Simulation summary

* SrSn2O3 [Pnma]: r2SCAN meta-GGA lattice thermal conductivity in its best direction at 300 K by the Boltzmann equation in r2SCAN 5.80 W/(m K)
* Al2SbP [R3m]: r2SCAN meta-GGA lattice thermal conductivity in its best direction at 300 K by the Boltzmann equation in r2SCAN 42.02 W/(m K), rise in the lattice thermal conductivity in r2SCAN at 300 K with one isotope of each element 2.45 %
* double perovskite Ba2ScSbO6: r2SCAN meta-GGA lattice thermal conductivity in its best direction at 300 K by the Boltzmann equation in r2SCAN 8.98 W/(m K)
* Cu2BeSnS4 [I-4], temperature: 300: r2SCAN meta-GGA lattice thermal conductivity in its best direction at 300 K by the Boltzmann equation in r2SCAN 6.99 W/(m K), mean lattice thermal conductivity with one isotope of each element at 300 K by the Boltzmann equation in r2SCAN 7.02 W/(m K), share of the heat-carrying phonons' scattering that is by four-phonon collisions at 300 K by the Boltzmann equation in r2SCAN 13.1 %, free path beyond which half of the heat is carried at 300 K by the Boltzmann equation in r2SCAN 137.6 nm, lattice thermal conductivity along a at 300 K by the Boltzmann equation in r2SCAN 6.91 W/(m K), lattice thermal conductivity along b at 300 K by the Boltzmann equation in r2SCAN 6.91 W/(m K)
* Li5NbO5 [C2/m]: r2SCAN meta-GGA lattice thermal conductivity in its best direction at 300 K by the Boltzmann equation in r2SCAN 6.38 W/(m K)
* MgCdZn2Te4 [I-4], temperature: 300: r²SCAN+rVV10 lattice thermal conductivity in its best direction at 300 K by the Boltzmann equation in r2SCAN 6.75 W/(m K), mean lattice thermal conductivity with one isotope of each element at 300 K by the Boltzmann equation in r2SCAN 6.79 W/(m K), share of the heat-carrying phonons' scattering that is by four-phonon collisions at 300 K by the Boltzmann equation in r2SCAN 20.4 %, free path beyond which half of the heat is carried at 300 K by the Boltzmann equation in r2SCAN 228.8 nm, lattice thermal conductivity along a at 300 K by the Boltzmann equation in r2SCAN 6.75 W/(m K), lattice thermal conductivity along b at 300 K by the Boltzmann equation in r2SCAN 6.75 W/(m K)
* cubic K2LiAlF6 [Fm-3m]: r2SCAN meta-GGA lattice thermal conductivity in its best direction at 300 K by the Boltzmann equation in r2SCAN 2.70 W/(m K)
* MgHgTe2 [I-42d], temperature: 300: r²SCAN+rVV10 lattice thermal conductivity in its best direction at 300 K by the Boltzmann equation in r2SCAN 0.72 W/(m K), mean lattice thermal conductivity with one isotope of each element at 300 K by the Boltzmann equation in r2SCAN 0.72 W/(m K), share of the heat-carrying phonons' scattering that is by four-phonon collisions at 300 K by the Boltzmann equation in r2SCAN 33.9 %, free path beyond which half of the heat is carried at 300 K by the Boltzmann equation in r2SCAN 32.8 nm, lattice thermal conductivity along a at 300 K by the Boltzmann equation in r2SCAN 0.71 W/(m K), lattice thermal conductivity along b at 300 K by the Boltzmann equation in r2SCAN 0.71 W/(m K)